First-principles data

Within r2SCAN, InRu4Sc2Hf (C2/m) is found to have a lattice constant a of 7.864 Å, a lattice constant b of 4.535 Å, a lattice constant c of 7.815 Å, a density of 9.961 g/cm³, a mean distance to the nearest neighbour of 2.738 Å and a mean distance from Hf to its 8 nearest neighbours of 2.754 Å. Within HSE06, bismuth incorporated on the phosphorus sublattice in GaP (x_Bi = 12.5%) is found to have a lattice constant a of 5.574 Å, a mean distance from the doped site to its 4 nearest neighbours of 2.575 Å and a change in volume per atom of 6.099 %. Within r²SCAN+rVV10, platinum incorporated on the antimony sublattice (3-fold site) in stibnite Sb2S3 (Pnma) (1/16 substitution) is found to have a lattice constant a of 11.41 Å, a lattice constant b of 3.893 Å, a lattice constant c of 10.92 Å, a mean distance from the doped site to its 3 nearest neighbours of 2.304 Å and a change in volume per atom of -1.738 %. Pt5Ta (Cmmm) was studied in r2SCAN, where its lattice constant a equals 3.932 Å, its lattice constant b equals 11.83 Å, its lattice constant c equals 4.010 Å, its density equals 20.58 g/cm³, its mean distance to the nearest neighbour equals 2.738 Å and its shortest distance between two atoms equals 2.716 Å. Aluminum incorporated on the indium sublattice in InB4P5 (Imm2) (1/5 substitution) was studied in r2SCAN, where its lattice constant a equals 3.337 Å, its lattice constant b equals 17.09 Å, its lattice constant c equals 4.817 Å, its mean distance from the doped site to its 4 nearest neighbours equals 2.304 Å and its change in volume per atom equals -0.903 %. Within r2SCAN, AlCrLa3S7 (P63) is found to have a lattice constant a of 10.25 Å and a lattice constant c of 6.042 Å. Within r2SCAN, Si5C3 (P3m1) is found to have a lattice constant a of 3.196 Å, a lattice constant c of 11.07 Å, a density of 2.993 g/cm³, a mean distance to the nearest neighbour of 1.904 Å and a shortest distance between two atoms of 1.888 Å. Within r2SCAN, YSc2N3 (Pmmn) is found to have a lattice constant a of 3.265 Å, a lattice constant b of 4.663 Å and a lattice constant c of 9.844 Å. Ti substituting for Zr in Zr2Ni2Au (P4/mbm) (1 in 12) was studied in r2SCAN, where its lattice constant a equals 6.988 Å, its lattice constant c equals 3.289 Å, its mean distance from the doped site to its 6 nearest neighbours equals 2.554 Å and its change in volume per atom equals -1.124 %. TlF (Pmmn) was studied in HSE06, where its lattice constant a equals 4.281 Å, its lattice constant b equals 4.302 Å, its lattice constant c equals 5.711 Å, its density equals 7.052 g/cm³, its mean distance to the nearest neighbour equals 2.550 Å and its shortest distance between two atoms equals 2.550 Å. Measurements on TlF (Pbcm) find a density of 8.23 g/cm³ (277 K). Rb2PtAs2 (Cmcm) was studied in r2SCAN, where its lattice constant a equals 6.712 Å, its lattice constant b equals 14.61 Å, its lattice constant c equals 6.318 Å, its density equals 5.530 g/cm³, its mean distance to the nearest neighbour equals 2.845 Å and its shortest distance between two atoms equals 2.419 Å. Tantalum incorporated on the niobium sublattice in NiCo4Nb (F-43m) (1/4 substitution) was studied in r2SCAN, where its lattice constant a equals 6.597 Å, its mean distance from the doped site to its 16 nearest neighbours equals 2.759 Å and its change in volume per atom equals -0.185 %. Within PBEsol, BaSi2 (P4332) is found to have a lattice constant a of 6.663 Å. As measured, it has a = 6.715 Å (SrSi2 type). Germanium incorporated on the silicon sublattice (4-fold site) in NiIrSi4 (R-3m) (1/16 substitution) was studied in r2SCAN, where its lattice constant a equals 3.922 Å, its lattice constant c equals 19.31 Å, its mean distance from the doped site to its 4 nearest neighbours equals 2.449 Å and its change in volume per atom equals 0.935 %. Fluorine incorporated on the oxygen sublattice in Y4O (Pm-3m) (1/8 substitution) was studied in r2SCAN, where its lattice constant a equals 4.985 Å, its mean distance from the doped site to its 6 nearest neighbours equals 2.621 Å and its change in volume per atom equals 1.112 %. Within r2SCAN, zinc incorporated on the aluminum sublattice (site 2 of 7) in Al7InAs8 (R3m) (1/21 substitution) is found to have a lattice constant a of 4.042 Å, a lattice constant c of 79.61 Å, a mean distance from the doped site to its 4 nearest neighbours of 2.461 Å and a change in volume per atom of -0.215 %. Within r2SCAN, antimony incorporated on the silicon sublattice in SiO2 (P6322) (1/12 substitution) is found to have a lattice constant a of 5.055 Å, a lattice constant c of 8.761 Å, a mean distance from the doped site to its 4 nearest neighbours of 1.972 Å and a change in volume per atom of 2.547 %. Within r2SCAN, niobium incorporated on the titanium sublattice in In2Rh3Ti (P4/mmm) (1/4 substitution) is found to have a lattice constant a of 3.106 Å, a lattice constant c of 10.07 Å, a mean distance from the doped site to its 8 nearest neighbours of 2.652 Å and a change in volume per atom of 1.091 %. CrTe2I (C2/m) was studied in r²SCAN+D3(BJ), where its lattice constant a equals 13.60 Å, its lattice constant b equals 3.948 Å, its lattice constant c equals 9.476 Å, its density equals 5.779 g/cm³, its mean distance to the nearest neighbour equals 2.740 Å and its β of the conventional cell equals 101.2 °. Rhodium incorporated on the hafnium sublattice in HfSe3 (P21/m) (1/8 substitution) was studied in r²SCAN+D3(BJ), where its lattice constant a equals 5.407 Å, its lattice constant b equals 3.679 Å, its lattice constant c equals 9.431 Å, its mean distance from the doped site to its 8 nearest neighbours equals 2.701 Å and its change in volume per atom equals -1.397 %. W substituting for Ru in RuB (P-6m2) (1 in 18) was studied in r2SCAN, where its lattice constant a equals 2.860 Å, its lattice constant c equals 2.859 Å, its mean distance from the doped site to its 6 nearest neighbours equals 2.216 Å and its change in volume per atom equals 0.709 %. Within r2SCAN, Sn2ZrHfO8 (Pm) is found to have a lattice constant a of 6.031 Å, a lattice constant b of 3.463 Å and a lattice constant c of 7.185 Å. Mg substituting for In in Sr3Ag9In2 (C2/m) (1 in 4) was studied in r2SCAN, where its lattice constant a equals 14.98 Å, its lattice constant b equals 9.719 Å, its lattice constant c equals 4.737 Å, its mean distance from the doped site to its 8 nearest neighbours equals 2.968 Å and its change in volume per atom equals -0.169 %. Li substituting for Zn in Ir3CuZn4 (I4/mmm) (12.5% Li) was studied in r2SCAN, where its lattice constant a equals 4.203 Å, its lattice constant c equals 11.92 Å, its mean distance from the doped site to its 8 nearest neighbours equals 2.563 Å and its change in volume per atom equals -1.121 %.